Calculated properties

yttrium zirconium phosphide YZrP2 (space group #166) / r²SCAN+SOC (remark: doubtful: it includes the strain energy of another functional's geometry) / enthalpy of formation: -1.71 eV atom⁻¹
iron aluminum silicide Fe8Al2Si (space group #12) / DFT-r2SCAN / magnetization M: 1.60 Bohr magnetons per atom
CoAl2TeO8 (space group Cmmm), (100) surface, 9.2 Å film / DFT-r2SCAN / magnetization M: 0.19 Bohr magnetons per atom
alpha-PbCl2-type MnF2 / HSEsol (remark: not the ground state) / calculated VBM–CBM gap: 4.34 eV; vs experimental value: MnF2 (rutile, P42/mnm): band gap = 9.0 eV
titanium molybdenum nitride TiMo3N4 (space group #194), point defect O_N (next to 6 Mo), 1 in 16 / DFT-r2SCAN / substitution energy: -1.33 eV
iron oxide Fe3O4 (space group #227), point defect Br_Fe (4-fold site), 1 in 12 / DFT-PBEsol / a-axis length: 8.239 Å / ⟨d_NN⟩ (dopant site, 4-fold coordination): 2.260 Å / relative change in volume per atom: 7.251 %
U2Co2Sn (space group P4/mbm), (100) surface, 7.2 Å film / DFT (LDA) / magnetization M: 0.52 Bohr magnetons per atom
MnPd4Zn3 intermetallic (space group #47) / HISS / electronic density of states near the Fermi level (within about 0.4 eV): 0.188 states/eV per atom / spin polarisation of the electronic states near the Fermi level: -4.26 % / maximum site-projected spin moment: 4.553 μ_B
Cd2OS(010) surface (space group #8), 5.8 Å film / r²SCAN+D3(BJ) / electron affinity χ: 4.31 eV
MgIn2HfO6 (space group R3), neutral H interstitial, 40-atom cell / DFT-HSE06 / calculated max. energy gap near E_F: 3.818 eV / calculated HOMO-LUMO gap: 0.000 eV
LaNiSb2 (space group P4/nmm), neutral Sb-on-Ni antisite, 32-atom cell, from the pure elements / BEEF-vdW (remark: doubtful: it includes the strain energy of another functional's geometry) / formation energy: 2.08 eV
Mn2CoGa intermetallic (space group #216), point defect Ge_Ga, 1 in 8 / r²SCAN+rVV10 / electronic density of states near the Fermi level (within about 0.4 eV): 0.358 states/eV per atom / spin polarisation of the electronic states near the Fermi level: 18.22 % / total spin moment m_s of the cell: 65.01 μ_B / maximum site-projected spin moment: 3.609 μ_B
BaAg2SnS2Se2 (space group #5) / PET-OMat-S+D3(BJ) (machine-learned potential) / bulk modulus B: 38 GPa
scandium gallium aluminum nitride ScGa3Al3N7 (space group #160) / DFT-PBEsol / Hill shear modulus: 164.3 GPa / Young's modulus (Voigt–Reuss–Hill average): 401.4 GPa / single-crystal elastic constant C11: 504.7 GPa / single-crystal elastic constant C12: 129.2 GPa
Sc2Sb2STe5, two-dimensional (2D) nanosheet / optB88-vdW (remark: doubtful) / ionisation energy: 5.34 eV
calcium palladium arsenide Ca2Pd6As3 (space group #157) / DFT-r2SCAN / electronic density of states near the Fermi level (within about 0.4 eV): 0.315 states/eV per atom
Hg2ZnSTe2(100) surface (space group #119), 4.3 Å film / DFT-r2SCAN / surface energy σ: 0.17 J m⁻²
AgGaOS(110) surface (space group #14), 9.2 Å film / DFT (LDA) / electron affinity χ: 4.65 eV
cesium potassium gold antimonide CsK3Au2Sb2 (space group #6), neutral point defect Va_Cs, 32-atom cell, from the pure elements / PBEsol+D3 (remark: doubtful: it includes the strain energy of another functional's geometry) / formation energy: 2.10 eV
Pb4MgSe3S2 (space group P1) / DFT-r2SCAN / mean Se–neighbor distance (6 nearest neighbors): 3.034 Å
iron cobalt antimonide FeCoSb4 (space group #10) / DFT (LDA) / magnetization M: 0.06 Bohr magnetons per atom
CdZn4SeTe4(100) surface (space group #44), 6.4 Å film / PET-OMat-S (machine-learned potential) / surface energy σ: 0.25 J m⁻²
AlN (space group Fm-3m) / DFT-PBEsol / calculated VBM–CBM gap: 4.46 eV; vs experimental value: AlN (phase not stated): band gap = 6.2 eV (298 K, second group's measurement, ±0.1 eV, optical absorption)
tetragonal InTe (space group #140), point defect Bi_In (4-fold site), 1 in 16 / OFR2 (remark: doubtful: it includes the strain energy of another functional's geometry) / substitution energy: 1.07 eV